First-principles data

When a (100)-cut slab of Pd₂SrSi₂ (approximately 8 Å thick, with Zn on the outermost Pd sites) is calculated with HISS+SOC, the vacuum work function is 3.85 eV.
We ran PBEsol on the (010) surface of Mg2ZnTe3 (Cc) (6.7 Å film) and found that its ionization energy is 5.67 eV.
When Cu₃As₂O₈ (P1̄) is calculated with HSE06 (remark: not the ground state), the calculated largest gap near E_F is 3.337 eV, the calculated energy separation between the highest filled and lowest empty states is 3.337 eV and the largest local spin magnetic moment μ_spin is 0.788 Bohr magnetons.
When a (110) film of ScPt (about 14 Å thick, with Pd for the outermost Pt) is calculated with PBEsol, the nearest-neighbor distance averaged over all atoms is 2.744 angstrom, the out-of-plane distance between the outermost atoms is 11.57 angstrom and the distance from a substituted site to the nearest host atom in the film is 2.686 angstrom.
We ran PBEsol on Zn₂Cu₇Ca₃ (R3̄m) and found that its formation energy is -0.15 eV/atom.
When a neutral Si monovacancy (10-fold site) in Ni₃ZrGe₂Si₂ (Pm) (32-atom cell, chemical potentials of the pure elements) is calculated with LDA (remark: doubtful: it includes the strain energy of another functional's geometry), the formation enthalpy is 0.68 eV.
We ran r2SCAN on Mo2OsTe4 (P-1) and found that its volume is 26.0 Å^3/atom.
We ran HSE06 on a (100)-oriented surface of NiRhMg₄ (I422) (thickness t = 12.4 Å) and found that its calculated electronic band gap is 0.00 eV.
We ran PBEsol on a neutral Ta monovacancy in Ru₂TaHf₃ (P4/mmm) (24-atom cell, chemical potentials of the pure elements) and found that its formation enthalpy is 2.02 eV.
We ran HSE06 on a neutral Nb-on-vanadium antisite defect (site 1 of 4) in V₈Nb₃Zr (P3m1) (supercell size: 36 atoms) and found that its mean density of states in a window of roughly ±0.4 eV centred on E_F is 0.924 states/eV per atom.
When a neutral Pt monovacancy (site 1 of 3) in AlPt₄Mg₂Si₃ (P4̄m2) (supercell size: 40 atoms) is calculated with rev-vdW-DF2, the mean density of states in a window of roughly ±0.4 eV centred on E_F is 0.419 states/eV per atom.
When GaGd₃O (Pm3̄m) is calculated with PET-OMat-S (machine-learned potential), the volume is 21.8 Å^3/atom.
We ran BEEF-vdW on a substitutional Zr impurity at the Hf site in VHf₃C₄ (Pm3̄m) (1 of 12 replaced) and found that its mean density of states in a window of roughly ±0.4 eV centred on E_F is 0.369 states/eV per atom.
When P substituting for N (site 2 of 4) in Ga5N4As (R3m) (1 in 16) is calculated with N12 (remark: doubtful: it includes the strain energy of another functional's geometry), the ΔE_sub is 1.05 eV.
When a (101̄1)-oriented surface of Ti₂Se₃ (R3̄c) (thickness t = 7.8 Å) is calculated with r2SCAN, the surface energy γ is 0.93 J/m^2.
We ran PBEsol on a neutral Mn monovacancy in MnAg₂MgO₄ (P2/m) (32-atom cell, chemical potentials of the pure elements) (remark: doubtful) and found that its formation enthalpy is 7.73 eV.